Calculated properties

BaK2GeO4 in C2, on the lattice of K2PbGeO4; DFT-LDA; electron effective mass: 0.41 m₀
TaBiCs4Cl12 in R-3m; PW91 (remark: doubtful); electron effective mass: 4.75 m₀
thiogallate-type Al2CdS4; r2SCAN meta-GGA; electron effective mass: 0.29 m₀
cubic BaZrO3 in Pm-3m, +0.75% uniaxial strain along [001]; mBJ; electron effective mass: 0.60 m₀
In2AlScO6 in R3; DFT (PBEsol); electron effective mass: 0.32 m₀
AlAgCl4 in P-42c; PBE+D3; electron effective mass: 0.45 m₀
SnC2O6 in C2, +1.5% shear strain between [001] and [010]; DFT (PBEsol); electron effective mass: 0.66 m₀
AlLuSc2O6 in P-6m2, at 6 GPa; DFT (PBEsol); electron effective mass: 0.57 m₀